Compound	Space group	Method	Calculated E$_g$^dir [eV]
Zn$_4$BeTe$_5$	I$\bar{4}$m2	SOGGA	1.633